formula  theory  remark  calculated Eg [eV]
Σ5 (740)/(810)[001] asymmetric tilt grain boundary in diamond-cubic Si  r²SCAN  from thin grains and few k-points, so it can be tenths of an eV off  1.05